Calculated properties

When the reaction H2O(g) → O(surface) + H2(g) on 2×1 dimer-reconstructed (100) face of Si0.5Ge0.5, with one Cl bonded to each dimer atom, once it has adsorbed 3.3 × 10¹⁴ O cm⁻² (1.23 nm² cell) is calculated with r2SCAN+rVV10 (remark: this method missed its lab check on metals; a rebuilt layer, which a real surface needn't reach; one random arrangement of the alloy), the mean energy of reaction for building up this coverage from zero is -1.37 eV.
When (diethylamino)trimethylsilane adsorbed on amorphous SiO2 with 4.1×10¹⁴ OH/cm² (1.45 nm² cell) is calculated with r2SCAN+rVV10 (remark: one patch of a glass that a learned potential made; the slab has a lower form), the nearest-neighbour distance from the molecule's N to surface H is 1.59 Å, the maximum Si-N bond strain in the molecule on adsorption is 4 % and the Bader charge of the adsorbate is 0.13 e.
We ran r2SCAN-D4//ωB97X-D3(BJ) on the gas-phase dissociative electron attachment e⁻ + SiCl2(PMe3) → SiCl(PMe3) + Cl⁻ (remark: not checked against measurements) and found that its thermodynamic energy threshold E_thr at 0 K is 0.56 eV.
We ran PBEsol + a wind-force scattering model on the hop of a host Ru atom into an adjacent Ru vacancy in tetragonal Ru2Al3 intermetallic [I4/mmm, No. 139] (3.08 Å jump with fractional vector 0, -1, 0) (remark: the same calculation in r2SCAN missed its lab check; its sign is often wrong in transition metals) and found that its wind effective charge–resistivity product K for current along the hop direction (negative if the atom is pushed with the electrons) is -528 micro-ohm cm.
When the gas-phase dissociation MoOCl(NMe2) → MoCl(NMe2) + O is calculated with r2SCAN-D4//ωB97X-D3(BJ) (remark: not checked against measurements; a ground state's spin is unsure), the dissociation energy at 0 K is 6.64 eV.
We ran r2SCAN+rVV10 on BH3 on clean C54-TiSi2(001) (coverage 0.64 per nm², intact) (remark: the thin slab distorts; the surface is metastable, as it has a lower form; a bond of the surface opens) and found that its shortest interfacial B-Ti bond, adsorbate B to substrate Ti is 2.75 Å, its shortest interfacial H-Ti bond, adsorbate H to substrate Ti is 2.08 Å, its shortest interfacial B-Si bond, adsorbate B to substrate Si is 2.01 Å and its largest B-H bond length change upon adsorption is 0.070 Å.
We ran DD-PBE0 on HSE06 geometries on Fe at the Hf position in monoclinic HZO (HfZrO4) [Pc, No. 7] (polar orthorhombic phase, Hf and Zr in alternate (001) planes, charge +2, spin 2, about C1 symmetry, nucleus: O with 1 Fe at 1.87 Å, 1 Hf at 2.14 Å and 2 Zr at 2.16 to 2.35 Å, 1.87 Å from the atom with the most spin) (remark: a lower, rearranged state exists; the ground state is unsure) and found that its a_iso(¹⁷O) is -0.40 MHz, its ¹⁷O dipolar hyperfine coupling T (A∥ = a_iso + 2T) is 3.23 MHz, its e²qQ/h for ¹⁷O is -5.04 MHz and its site spin magnetisation (Voronoi-cell integration) is -0.043 electrons.
We ran PBEsol ΔSCF on r2SCAN+rVV10 geometries on a C atom (bonded to 3 H and N) of intact adsorbed MeNHNH2 on clean Cu(111) surface (coverage 1.14 per nm²) (remark: its lab check passed, but had no case like this; the hole is probably overscreened in this small cell) and found that its binding energy of the C 1s photoemission line (zero at the Fermi level, calibrated using one measured line) is 286.45 eV.